Computed values

[r²SCAN] LaRuGa [C2/m]: unscreened plasma energy of the conduction electrons = 3.19 eV, minimum unscreened plasma energy over polarizations = 2.46 eV, lowest plasmon energy = 13.99 eV, fraction of incident sunlight absorbed by an opaque specimen = 46 %, T_vis of a 10 nm film = 24 %, spectral width of the hyperbolic regime = 0.00 eV
[r²SCAN] AlRuCoV [F4̄3m, cubic]: unscreened plasma energy of the conduction electrons = 2.84 eV, lowest plasmon energy = 19.97 eV, fraction of incident sunlight absorbed by an opaque specimen = 44 %, T_vis of a 10 nm film = 9 %, mean imaginary part of the interband dielectric function from 800 to 2500 nm = 22